low-density amorphous InGaZnO4 (5.24 g/cm³), O atom (bonded to 1 In and 2 Ga; 3.96 Å from the defect) at an O vacancy holding two H (charge +2; as one H on metal and a hydroxyl; the missing O was bonded to 2 Ga and 1 Zn; nearest metals Ga at 1.9 Å, Ga at 1.9 Å, Zn at 2.6 Å, In at 3.6 Å and Ga at 3.8 Å); DFT (r2SCAN) (remark: such values missed their lab check; a learned potential made the glass); quadrupole coupling C_Q of ¹⁷O: 5.48 MHz; field-gradient asymmetry η: 0.40